Computed values

When the (100) face of barium ruthenium germanide (BaRu2Ge2) [Fddd] (6.3 Å thin film) is calculated with AM05, the density of states within about 0.2 eV of the Fermi level is 0.847 states/eV per atom. We ran PET-OMat-S (machine-learned potential) on the La-Cu-Au compound La2Cu5Au [Amm2] and found that its bulk modulus is 76 GPa. When the (001) face of yttrium lutetium scandium oxide (Y2LuScO6) [P21/c] (8.6 Å thin film) is calculated with PBEsol, the surface energy is 1.3 J/m2. We ran HSE12s on the (101) face of tantalum copper germanide (Ta5Cu4Ge4) [I4/m] (10.3 Å thin film) and found that its density of states within about 0.2 eV of the Fermi level is 0.343 states/eV per atom. We ran mTASK on In_Ni⁰ (site 1 of 2) in Ni-In-Sn compound Ni6InSn [P-6m2] (24-site supercell) and found that its density of states within about 0.4 eV of the Fermi level is 0.659 states/eV per atom. We ran r2SCAN+rVV10 on Te_Sb in strontium manganese antimonide (SrMn2Sb2) [P-3m1] (1 out of 12) and found that its substitution energy is -0.1 eV. We ran PBEsol on Nb_W in W-Mo-Co compound WMo5Co7 [R3m] (1 out of 4) and found that its substitution energy is -0.5 eV. We ran LDA on the (110) face of Pd-Cd compound PdCd [P4/mmm] (10.6 Å thin film) and found that its work function is 4.6 eV. We ran LDA on a neutral Hf vacancy (site 2 of 2) in Hf3TaSe8 [P-3m1] (36-atom cell, from the pure elements) (remark: doubtful: it includes the strain energy of another functional's geometry) and found that its formation energy is 7.4 eV. We ran HSE06 on Cu substituting for Cd in Fr2CdTe2 [Ibam] (1 in 6) and found that its lattice constant a is 8.073 Å, its lattice constant b is 15.71 Å, its lattice constant c is 7.529 Å, its mean distance from the doped site to its 4 nearest neighbours is 2.698 Å and its change in volume per atom is -1.222 %. We ran PBEsol on V_La⁰ (14-fold site) in La-Al-Sn compound La5Al2Sn [I4/mcm] (vs. pure elements, 32 atoms/cell) and found that its formation energy is 2.0 eV. When delafossite AgScO2 [R-3m] is calculated with optB88-vdW, the volume is 14 Å³/atom.